Calculated properties

the product complex of the gas-phase ligand exchange MoO2(acac)2 + AlCl3 → MoO2(acac)Cl + Al(acac)Cl2, singlet; acac: acetylacetonate; ωB97X-D3(BJ); aluminum–oxygen distance for the bond that the reaction forms: 1.81 Å; Al–O Mayer BO (bond made in the reaction): 1.51
homogeneous gas-phase protolytic reaction between Al(CH3O)(CH3)2 and CH3OH producing Al(CH3O)2(CH3) and CH4; ωB97X-D3(BJ); Al–O internuclear separation for the new bond in the first-listed product: 1.70 Å; Mayer bond order of the new Al-O bond in the first product: 1.14; Al Hirshfeld charge (first product): 0.66 e; length of the newly formed H–C bond in the second product: 1.10 Å; Mayer bond order between the newly bonded H and C atoms in the second product: 1.00